Simulation summary

Compound; Space group; Method; Colour CIELAB (L*); Colour CIELAB (a*); Colour CIELAB (b*); Colour CIELAB (C*)
BaAg2SbTe4; I222; r²SCAN+rVV10; 64; 6; -2; 6